According to r2SCAN, a (101)-oriented β1-ZnPd surface (8.9-Å-thick slab) (remark: doubtful: it includes the strain energy of another functional's geometry) has a surface energy σ of 1.34 J/m².